α-cristobalite SiO2(101) with a surface Si-H density of 4.9 nm⁻², (dimethylamino)trimethylsilane adsorbed, cell footprint 1.63 nm² by rev-vdW-DF2//r²SCAN+rVV10 (remark: not checked against measurements) -> molecular adsorption energy (negative if bound) -0.38 eV
isolated neutral Ge–Br atom pair, lowest electronic state found, unrestricted calculation by scalar-relativistic r²SCAN -> expectation value of S² (0.6 Å apart) 3.76, expectation value of S² (0.7 Å apart) 0.78, expectation value of S² (0.8 Å apart) 0.77, expectation value of S² (0.9 Å apart) 0.76, expectation value of S² (1 Å apart) 0.76, expectation value of S² (1.1 Å apart) 0.76
magnesia (MgO), Co in an interstitial position by hybrid DFT (HSE06) (remark: a lower state may be missing; this method missed its lab check on levels) -> emission width at 300 K (electron capture at charge +2) 0.86 eV
amorphous InGaZnO4 of low density (5.53 g/cm³), O atom (bonded to 1 In, 1 Ga and 1 Zn; 3.54 Å from the defect) at interstitial H (charge -1; as H on metal; nearest metals In at 1.7 Å, Zn at 2.7 Å, In at 2.7 Å, Zn at 3.9 Å and Ga at 3.9 Å) by HSE06 on r²SCAN geometries (remark: such values missed their lab check; a learned potential made the glass; usually not the lowest form at this charge; includes a lasting rearrangement of the glass) -> quadrupole coupling C_Q of ¹⁷O 5.07 MHz
a single Cu adatom on two layers of pseudomorphic Ni on Cu(111) by DFT (PBEsol) (remark: the added element's arrangement is assumed) -> distance to the nearest Ni atom (at the easiest hop's saddle) 2.27 Å, height above the clean surface's outermost atom (at the easiest hop's saddle) 1.76 Å, Bader charge (at the easiest hop's saddle) 0.07 e, magnitude of its Hirshfeld spin moment (at the easiest hop's saddle) 0.02 μB
H2SO4-assisted hydrolysis of the Si–O bond in the SiO2 cluster model Si(OH)3-OSiH3 in aqueous solution, 3 extra explicit H2O, [preassociated etchant] = 1 M, associative mechanism by ωB97M-V/SMD//B3LYP-D4 (remark: this method missed its lab check; in ωB97M-V/SMD it lies below a neighboring minimum, so is no barrier from that side) -> Gibbs energy of the second transition state relative to the separated reactants (H transfer, 25 °C) 71.3 kJ/mol, Gibbs energy of the third transition state relative to the separated reactants (Si-O breaks, 25 °C) 72.6 kJ/mol
gas-phase dissociative ionization e⁻ + GeH2MeCl → GeH2Me + Cl⁺ + 2 e⁻ by PBE0-D3(BJ)//ωB97X-D3(BJ) (remark: not checked against measurements) -> thermochemical threshold energy at 0 K 17.18 eV
CH3CH(CH3)CH2CH(CH3)CH3(ads) → CH3CH(CH3)CH2C(CH3)CH3(ads) + H(ads) on the Ru(10-15) surface by r²SCAN+rVV10//rev-vdW-DF2 (remark: not checked against measurements) -> reaction energy (each species adsorbed separately) -0.24 eV